DFT results

Calculations on LaYAgGa (F-43m) with r2SCAN meta-GGA yield a mean Bader charge (La) of 1.30 e, a mean Bader charge (Y) of 1.56 e, a mean Bader charge (Ag) of -1.24 e and a mean Bader charge (Ga) of -1.61 e.
Calculations on Hf$_2$RuSi$_2$ (C2/m) with r2SCAN meta-GGA yield a volume of 16.4 Å³ per atom.